At the DFT-r2SCAN level, IrCu$_{2}$O$_{5}$ [C2/c] shows a volume of 10.3 Å³/atom.